According to r²SCAN, tetragonal Na<sub>5</sub>NdW<sub>4</sub>O<sub>16</sub> [I4<sub>1</sub>/a] has an elastic constant (C11) of 87.3 GPa, an elastic constant (C12) of 35.8 GPa, an elastic constant (C13) of 38.6 GPa, an elastic constant (C33) of 80.7 GPa, an elastic constant (C44) of 21.9 GPa and an elastic constant (C66) of 20.2 GPa.
At the r²SCAN level, Sr2Ag9Zn6 [P6/mmm] shows a width of hyperbolic range of 0.00 eV and a mean interband ε2 from 800 to 2500 nm of 34.